* hexagonal Nd$_{2}$PtPdP$_{2}$ (neodymium platinum palladium phosphide) in P$\bar{6}$m2, #187, on the lattice of La2PtPdP2: PBEsol net spin moment 1.07 μB per atom
* tetragonal ordered Mn$_{2}$FeGe$_{0.5}$Si$_{0.5}$ in P$\bar{4}$m2, #115, at 8 GPa: r2SCAN (remark: doubtful) net spin moment 0.50 μB per atom
* rhombohedral Mn$_{2}$InSbO$_{6}$ in R3, #146, on the lattice of Mg2InSbO6: TASK net spin moment 1.00 μB per atom
* orthorhombic CrMo$_{2}$Ru$_{6}$Si$_{3}$ (chromium molybdenum ruthenium silicide) in Immm, #71: r2SCAN (remark: doubtful: it relaxed to a cell whose proportions differ from the given one's by over 8%) net spin moment 0.42 μB per atom
* monoclinic intermetallic CoCu$_{4}$ in C2/m, #12: r2SCAN net spin moment 0.37 μB per atom
* tetragonal MnN (manganese nitride) in I4/mmm, #139: vdW-DF-cx net spin moment 0.00 μB per atom
* CrAlH6 in R-3: LDA net spin moment 0.38 μB per atom
* trigonal BaRuAsO$_{6}$ in P312, #149: PBEsol+SOC (remark: not the ground state) net spin moment 0.30 μB per atom
* orthorhombic intermetallic Zr$_{3}$Co$_{6}$AlIn$_{2}$ in Immm, #71: PBEsol net spin moment 0.25 μB per atom
* tetragonal LaNiO$_{2}$ (lanthanum nickel oxide) in P4/mmm, #123, -1% biaxial strain in the (100) plane: HSE06 net spin moment 0.24 μB per atom
* monoclinic Ba$_{2}$Er$_{2}$O$_{5}$ (barium erbium oxide) in C2/m, #12: r2SCAN net spin moment 0.67 μB per atom
* hexagonal VPdGe (vanadium palladium germanide) in P$\bar{6}$2m, #189: r2SCAN (remark: not the ground state) net spin moment 0.66 μB per atom